First-principles data

With r²SCAN, we obtain for the Au-rich antiphase boundary on (1 1 1) with displacement vector 1/2[1 0 0] in fluorite AuAl2 a largest interstitial void radius (void center to nearest nucleus) of 2.60 Å.
With PBE0-D3(BJ)/SMD//B3LYP-D4 with no outer waters, we obtain for the ligand-exchange equilibrium [NbO(OH)3(H2O)2] + H4SiO4 ⇌ [NbO(H3SiO4)(OH)2(H2O)2] + H2O in water (ligand, in any protonation state: silicate) (remark: not checked against measurements, and ωB97M-V/SMD's mean absolute error on binding constants is 8.1 log units) a log_10 K (25 °C) of 3.2.
Calculations on dissociative ionization of gas-phase IrO2F2 by electron impact to give IrO2F⁺ + F + 2e⁻ with B2GP-PLYP-D3(BJ)//ωB97X-D3(BJ) (remark: not checked against measurements; spin-contaminated) yield a thermochemical threshold at 0 K of 13.02 eV.
Calculations on the reaction Zr* + 4 F* + 2 H(Me2amd)(g) → Zr vacancy + ZrF2(Me2amd)2(g) + 2 HF(g) (Me2amd = N,N'-dimethylacetamidinate) at a top Zr atom (originally bonded to already come out onto the surface, 6.4 Å from its site, and has 6 F) on fluorinated (-111) facet of m-ZrO2 carrying 18.0 F per square nanometre (in a rebuilt form of the surface, 1.33 nm² cell) with HSE06-D3(BJ)//r2SCAN+rVV10 (remark: r2SCAN+rVV10 missed its lab check on which materials etch; the surface has many rebuilt forms, and lower ones may exist; the surface is metastable, as it has a lower form) yield an overall ΔE per removed atom of 3.16 eV.
With r²SCAN, we obtain for an O atom (bonded to 1 Ga and 3 Zn; 3.26 Å from the defect) at interstitial H (charge +1; as a hydroxyl; nearest metals Zn at 2.5 Å, Zn at 2.7 Å, Zn at 2.8 Å, Ga at 2.8 Å and Ga at 3.1 Å) in a-GaZnO (Ga:Zn = 1:2) (remark: such values missed their lab check; a learned potential made the glass; includes a lasting rearrangement of the glass) a C_Q (e²qQ/h) of ¹⁷O of -2.23 MHz and a ηQ of 0.32.
With PBEsol ΔSCF on r2SCAN geometries, we obtain for the Al_Si–V_O pair in α-quartz silica in P3221, No. 154 (charge +1, atom: O with 1 Si at 1.61 Å and 1 Al at 1.68 Å, 1.7 Å from the defect) (remark: such values missed their lab check; an unsure alignment) an O 1s XPS chemical shift relative to the defect-free host of 0.02 eV.
With HSE06 on r2SCAN geometries, we obtain for an O atom (bonded to 2 In and 1 Ga at 1.92 to 2.24 Å) in a-InGaO (In:Ga = 1:1) (defect-free, quenched sample 1) (remark: such values missed their lab check; a learned potential made the glass) a C_Q (e²qQ/h) of ¹⁷O of 3.99 MHz.
With r²SCAN, we obtain for C on O's site next to Mg on Zr's site in monoclinic ZrO2 in P21/c (charge +2, at a 3-fold site of O, C1 symmetry, local vibrational mode: the highest of 3, mainly a stretch of O-C) a kinetic energy distribution (KED) fraction for the C atom in the defect of 0.59, a fraction of the mode's kinetic energy on one O atom 1.30 Å from the defect C atom of 0.34 and a fraction of the mode's kinetic energy on one O atom 1.34 Å from the defect C atom of 0.06.
Calculations on Sb_Sn in free-standing puckered monolayer SnS with HSE06 yield a stable defect charge q (EF = midgap) of 1 e, a highest accessible stable charge state q of 1 e and a lower end of the range of stable charges of -1 e.
Calculations on an In atom (bonded to 6 O; 3.48 Å from the defect) at interstitial H (charge -1; as a hydroxyl; nearest metals Zn at 2.6 Å, In at 2.6 Å, Zn at 3.0 Å, In at 3.0 Å and In at 3.2 Å) in a-InGaZnO (In:Ga:Zn = 5:1:3) with r²SCAN (remark: not checked against measurements; a learned potential made the glass; it may ionize in a larger cell; metals trap two of the electrons, and in HSE06 such forms are almost never as stable as charge +1; includes a lasting rearrangement of the glass; without the cell's charged background, about 0.2 eV higher per unit of positive charge; with the core hole its sign may differ) yield an initial-state In 1s core-level shift (CLS) from the mean In binding energy in the defect-free film of -0.43 eV and an initial-state contribution to the In 1s binding energy shift, referenced to the same atom with no defect present of -0.22 eV.
With one-shot HSE06 on r2SCAN+rVV10 orbitals and geometries, we obtain for a free-standing (112) film of 8 cation layers cut from tetragonal (P42/nmc) HfO2 (indexed on a 3.6 × 3.6 × 5.2 Å cell, at -3% biaxial strain, bare) (remark: this method missed its lab check; it may have no barrier to the lower form; only metastable; the k-mesh can miss a band edge) a bulk-referenced ionization potential (average of the two surfaces) of 8.07 eV.
With optB88-vdW//rev-vdW-DF2, we obtain for the dissociation of adsorbed Si2Cl6 into adsorbed SiCl2SiCl3 and Cl on Ni/Si-terminated NiSi(111) at a preadsorbed Si coverage of 2.6 nm⁻² (1.16 nm² cell) (remark: the same calculation in rev-vdW-DF2 missed its lab check on clean surfaces' barriers) a reaction barrier measured from the adsorbed reactant of 0.41 eV, an Ea of the reverse step, with the products adsorbed apart as the reference of 1.33 eV and an apparent activation energy relative to the gas-phase reactant of -0.29 eV.